Simulation summary

| Formula | Space group | System | Theory | Result |
|---|---|---|---|---|
| orthorhombic LaTe3 | Cmcm | - | rev-vdW-DF2 | total magnetic moment per atom 0.00 μB per atom |
| ScTi10As12 | P31m | (11-20) surface | r²SCAN | surface energy γ 1.07 J/m^2 |
| tetragonal Ca2H6Mg | I4/mmm | - | r²SCAN | E_form -0.48 eV/atom |
| rhombohedral FeNbO6Ra2 | R-3m | - | r²SCAN | maximum local moment m_max 3.76 Bohr magnetons; J_s 0.00 T; magnetic energy difference ΔE = E_other − E_FM (lowest-energy other order) -254 meV per magnetic atom |
| H2N–Si–NH–Si(O)–OCH3 dimers | - | - | PBE | E_strain + E_steric 0.54 eV per dimer; ionisation potential 3.58 eV |
| Sn center in Al26Ga19In3N48 | - | - | HSE (32% exact exchange) | E − E(unstrained binaries) 45 meV per cation |
| SnS, doped with 10^18.8 cm⁻³ Na, grown at 350 °C with anion share 1 | - | - | HSE (33% exact exchange) defect energies in mass action | log10 of the hole concentration in cm⁻³ 18.82; log₁₀(compensating charge density/cm⁻³) 12.73; supersaturation of the dopant -0.112 eV |
| Hg2CdF6 | I4/mmm | - | r2SCAN+rVV10 | V/N 13.6 Å3/atom |
| BaPdSb | P63/mmc | - | r²SCAN | E_form -1.03 eV/atom |
| hexagonal ordered LaI1.5Br1.5 | P-6 | - | r2SCAN+rVV10 | V/N 34.7 Å3/atom |
| monoclinic Cl2GaInO2 | P2/c | - | HSE06 | computed VBM–CBM gap 4.61 eV |
| GaP, doped with 10^18.3 cm⁻³ Mg, grown at 900 °C with anion share 0.6 | - | - | HSE (33% exact exchange) defect calculations | acceptor ionisation energy 0.0392 eV |